Compound & Space group & System & Theory & Result \\
\hline
ordered SrNiSn0.5Si1.5 & Cm & - & HISS & density of states within about 0.4 eV of the Fermi level 0.291 states/eV per atom \\
ZnHgAs2P2 & C2 & C2 order with 83% unlike pairs & DFT-PBEsol & density of states within about 0.4 eV of the Fermi level 0.084 states/eV per atom; energy relative to the C2 order with 67% unlike pairs 18.58 meV/atom \\